DFT results

PBE0-D3(BJ)//ωB97X-D3(BJ) gives the gas-phase ion-pair formation e⁻ + WMe5 → WMe4⁺ + CH3⁻ + e⁻ (remark: not checked against measurements) a thermochemical threshold energy at 0 K of 8.27 eV.
transition-state theory on r2SCAN+rVV10 gives the etch step (*Si)3Si• + PF5(g) → (*Si)3SiF + PF4(g) (the dangling bond taking F from PF5) on (111)-oriented silicon in which every top surface atom carries one H atom (simulation box with 1.15 nm² in-plane area) (remark: this method missed its lab check on barriers; semilocal DFT tends to lower or remove radicals' barriers) a log10 of the rate of crossing the barrier in s⁻¹ (from the gas at 1 Torr, per free site, 25 °C) of -7.9, a log10 of the rate of crossing the barrier in s⁻¹ (from the gas at 1 Torr, per free site, 250 °C) of -3.4, a log10 of the rate of crossing the barrier in s⁻¹ (from the gas at 1 Torr, per free site, 600 °C) of -0.7, a log10 of the rate constant of crossing the barrier in s⁻¹ (from the adsorbed state, 25 °C) of -0.2 and a log10 of the rate constant of crossing the barrier in s⁻¹ (from the adsorbed state, 250 °C) of 5.4.